Calculated properties

ωB97X gives SrAl2Te4 (I422) ((001)-plane biaxial strain: -2.25%) a calculated smallest direct gap of 6.582 eV.

DFT (PBEsol) predicts that BaLaTe2 (R-3m) has a lowest optical phonon at the zone centre (negative if imaginary) of 86.32 cm⁻¹.

DFT-LDA gives CaCd3F4Cl4 (Pm) (remark: doubtful) a hole mass (harmonic mean over directions) of 1.964 m_e.

DFT-LDA predicts that NbPd2 (Immm) has a volume of 14.9 Å³/atom.